Task: estimate the r²SCAN with HSE06 band edges result for fluorine incorporated on the oxygen sublattice (F_{O}) in Sr2ZrO4 (Pbam, No. 55) (at (x, y, z) = (0.21, 0.05, 0), Wyckoff 4g) (remark: further charges may be stable).
Answer: emission linewidth at 300 K for hole capture by the 0 charge state 0.68 eV

Q: What does r²SCAN with HSE06 band edges give for cerium incorporated on the sodium sublattice (Ce_{Na}) in antiperovskite Na3OCl (remark: further charges may be stable)?
A: The emission FWHM at 300 K for electron capture in charge state +3 is 0.80 eV.

Q: What does DD-RSH-CAM give for aluminum incorporated on the tin sublattice (Al_{Sn}) in SnGe3O8 (Immm, No. 71) (remark: further charges may be stable)?
A: The emission FWHM at 300 K for electron capture in charge state 0 is 0.81 eV.

Task: estimate the r²SCAN with HSE06 band edges result for I on Se's site in Ba2B4Se13 (P21/c) (site 4e at 0.46 0.23 0.94).
Answer: emission FWHM at 300 K for electron capture in charge state 0 0.46 eV